Formula, Space group, Case, Method, Remark, Result
RuZn6, Fm-3m, interstitial H, r²SCAN, in a cell of 14 atoms, binding energy of a single interstitial H atom -0.59 eV; relaxation volume of one H interstitial 2.9 Å3
Li2CuSn, F-43m, interstitial H, r²SCAN, -, binding energy of a single interstitial H atom -0.51 eV; relaxation volume of one H interstitial 6.6 Å3; change in total magnetic moment of the cell on adding one H atom 0.00 μ_B
WCo7, P-6m2, interstitial H, r²SCAN, -, binding energy of a single interstitial H atom -0.05 eV; relaxation volume of one H interstitial 1.6 Å3; change in total magnetic moment of the cell on adding one H atom -0.56 μ_B; decrease in total magnetic moment on adding one H atom 0.56 μ_B
CoNi2, Immm, interstitial H, r²SCAN, -, binding energy of a single interstitial H atom -0.25 eV; relaxation volume of one H interstitial 2.0 Å3
Ba7Pt5, C2/m, interstitial H, r²SCAN+rVV10, -, binding energy of a single interstitial H atom 0.48 eV; relaxation volume of one H interstitial 4.1 Å3; change in total magnetic moment of the cell on adding one H atom 0.00 μ_B
LiCoGa5, P4/mmm, interstitial H, r²SCAN, -, binding energy of a single interstitial H atom -0.51 eV; relaxation volume of one H interstitial 3.9 Å3; change in total magnetic moment of the cell on adding one H atom 0.00 μ_B
pseudowollastonite-type strontium metasilicate, -, interstitial H, r²SCAN, -, binding energy of a single interstitial H atom -2.21 eV; relaxation volume of one H interstitial 1.0 Å3; change in total magnetic moment of the cell on adding one H atom 1 μ_B
HfAl4C4, P-3m1, interstitial H, r²SCAN, -, binding energy of a single interstitial H atom 0.05 eV; relaxation volume of one H interstitial 1.4 Å3; change in total magnetic moment of the cell on adding one H atom 0.00 μ_B
InGaO2, R-3m, interstitial H, r²SCAN, may include the filling of a band, binding energy of a single interstitial H atom -1.00 eV
Y5InTe4, Immm, interstitial H, r²SCAN+rVV10, -, binding energy of a single interstitial H atom 0.19 eV; relaxation volume of one H interstitial 4.3 Å3; change in total magnetic moment of the cell on adding one H atom 0.00 μ_B
UNiGa, P-62m, interstitial H, r²SCAN, -, binding energy of a single interstitial H atom -0.13 eV; relaxation volume of one H interstitial 3.2 Å3; change in total magnetic moment of the cell on adding one H atom 0.04 μ_B
CuBe4Al, F-43m, interstitial H, r²SCAN, -, binding energy of a single interstitial H atom -1.51 eV; relaxation volume of one H interstitial 4.9 Å3; change in total magnetic moment of the cell on adding one H atom 0.00 μ_B